Calculated properties

formula  symmetry  case  theory  remark  result
InGaZnO4 quenched into the amorphous state at 270 K ps⁻¹  -  nearest metal to an H on metal at an O vacancy holding one H (charge -1; with two electrons trapped on metals)  LAK ΔSCF on r²SCAN geometries  not checked against measurements; a learned potential made the glass; without the cell's charged background, about 0.2 eV higher per unit of positive charge; most sites may ionize in a larger cell; some sites aren't minima in HSE06; some sites include a lasting rearrangement of the glass; most sites are probably less stable than at charge +1  average Ga 2p chemical shift at 13 gallium sites from the mean gallium binding energy in the defect-free film -0.15 eV; min. ΔBE(Ga 2p) (13 Ga sites, vs. mean Ga BE of the defect-free film) -0.83 eV; Eb(Ga 2p, highest of 13 Ga sites) − Eb(Ga 2p, defect-free film mean) 0.09 eV; mean Ga 2p binding-energy shift of the 9 sites coordinated by 3 O and 1 H, referenced to the mean for Ga in the defect-free film -0.21 eV; mean Ga 2p binding-energy shift of the 3 sites coordinated by 4 O and 1 H, referenced to the mean for Ga in the defect-free film -0.04 eV
adsorbed AlHF2 on Al-terminated RuAl(100)  -  -  r²SCAN+rVV10//rev-vdW-DF2  the same calculation in rev-vdW-DF2 missed its lab check  adsorption energy E_ads (negative = bound) -2.74 eV; formation energy E_f with respect to solid aluminum and gaseous HF and H2 -4.91 eV
beryllium–neon neutral-atom pair in isolation  -  lowest electronic state found, relative to the separate atoms  scalar-relativistic LDA  not checked against measurements  pair potential V(r) at r = 0.05 Å 8352.5 eV; pair potential V(r) at r = 0.07 Å 5363.9 eV; pair potential V(r) at r = 0.1 Å 3232.5 eV; pair potential V(r) at r = 0.125 Å 2286.6 eV; pair potential V(r) at r = 0.15 Å 1684.7 eV; pair potential V(r) at r = 0.2 Å 993.0 eV
Mo(110), with half a layer of O in threefold hollows (2×1)  -  reaction aniline → NHPh* + H* (by N-H scission, with the H going to the surface's O), 1.12 nm² cell, gas at 10 Pa  transition-state theory on optB88-vdW//r²SCAN+rVV10  r2SCAN+rVV10 missed its lab check on sticking probabilities; with estimated vibrations  log10 of the first-order rate constant for reaction of the adsorbed species, in s⁻¹, at 250 °C 5.9
lutetium–gold neutral-atom pair in isolation  -  lowest electronic state found, classical scattering by the repulsive part of the potential, by centre-of-mass energy  scalar-relativistic CCSD(T)  not checked against measurements  momentum-transport cross section for collisions at 100 eV 5.36 Å²; momentum-transport cross section for collisions at 300 eV 3.58 Å²
*CH3CHCH2 → *CH3CHCH + *H on t-WSi2(112) (tetragonal phase, Si-terminated)  -  -  optB88-vdW//rev-vdW-DF2  the same calculation in rev-vdW-DF2 missed its lab check  energy barrier for the surface reaction from the adsorbed initial state 1.16 eV; ETS relative to the gas-phase reactant -0.16 eV
zinc-blende aluminum phosphide  F-43m, #216  Fe_i  r2SCAN meta-GGA  -  Bader charge on Fe for defect charge state q = +2 0.71 e; Bader charge on Fe for defect charge state q = +1 0.49 e; Bader charge on Fe for defect charge state q = 0 0.19 e
am-SiO2 with a surface OH concentration of 4.1 per nm²  -  N atom (in C3H10N, which has no bond to the surface; bonded to 2 H and 2 C; donating 2 H bonds to O) of reacted HNEtMe (turned into C3H10N (with H from the slab, with no bond to the surface)), coverage 0.69 per nm²  r²SCAN ΔSCF on r²SCAN+rVV10 geometries  its lab check passed, but had no case like this; one small patch, and a learned potential made the glass; the surface is metastable, as it has a lower form; other products may be lower  N 1s binding energy (referenced to the vacuum level of the adsorbate-free surface, calibrated to one measured line) 406.78 eV
potassium–barium neutral-atom pair in isolation  -  lowest electronic state found, spin-unrestricted  scalar-relativistic LDA  unlike r2SCAN's  number of unpaired electrons (nα − nβ) at r = 0.3 Å 3; number of unpaired electrons (nα − nβ) at r = 1.4 Å 1
elementary step CH3CCC(CH3)O* → CH3CCCCH3* + O* at the Al/Ni-terminated (110) surface of NiAl  -  -  RPBE//rev-vdW-DF2  -  energy barrier for the surface reaction from the adsorbed initial state 1.11 eV; ETS relative to the gas-phase reactant -0.15 eV
the gas-phase dissociative electron attachment e⁻ + MnF3 → MnF2 + F⁻  -  -  PBE0-D3(BJ)//ωB97X-D3(BJ)  not checked against measurements  thermochemical threshold at 0 K -0.12 eV
reaction Rh(C2H4)2(acac)* + H* → Rh(C2H4)2* + Hacac* on Rh(211)  -  Hacac: acetylacetone (enol), acac: acetylacetonate  rev-vdW-DF2  this method missed its lab check; only an estimate, as no saddle converged  reaction barrier referenced to the separately adsorbed reactants 1.32 eV
amorphous Al2O3 film surface with an areal OH density of 7.2/nm²  -  reaction O-H* + MoO2Cl2 → O-MoO2Cl* + HCl at a full inhibitor layer of HCOOH (bound by HCOOH + OH* → CHO2* + H2O; 4.5 per nm²), 1.11 nm² cell  ωB97M-V//r²SCAN+rVV10  not checked against measurements; an unconfirmed saddle; one patch of a glass that a learned potential made; the slab has a lower form  ETS relative to the separated reactants 0.68 eV; transition-state energy relative to the adsorbed state 1.77 eV
iridium–gold neutral-atom pair in isolation  -  lowest electronic state found, classical scattering by the repulsive part of the potential, Au striking Ir at rest, by laboratory energy  scalar-relativistic r²SCAN  not checked against measurements  Sn(E = 202 eV) 569 eV Å²; Sn(E = 607 eV) 1150 eV Å²; Sn(E = 2025 eV) 2310 eV Å²; Sn(E = 6074 eV) 4060 eV Å²
single Cr atom on bicrystalline freestanding monolayer h-BN, 21.8° tilt boundary, 5-7 ring structure with N-N bonds  -  -  rev-vdW-DF2 on r²SCAN+rVV10 geometries  the same calculation in r2SCAN+rVV10 missed its lab check  −ΔE_ads at the most stable site, relative to the free atom 1.90 eV; ΔETS for atom permeation, referenced to the gas-phase atom 0.79 eV; lowest-energy-site energy with respect to an adatom on the pristine monolayer -1.65 eV; ETS for penetration vs. adatom on the pristine sheet 1.03 eV
hexagonal lanthana  P-3m1, #164  Al_La, charge +1, spin 1/2, about Cs symmetry, nucleus: La with 7 O at 2.35 to 2.77 Å, 4.98 Å from the atom with the most spin, mean of 2 alike  r²SCAN on HSE06 geometries  the isotropic part lacks core polarization  ¹³⁹La Fermi contact hyperfine coupling 2.05 MHz; axial component T of the ¹³⁹La A-tensor (A∥ = a_iso + 2T) 1.16 MHz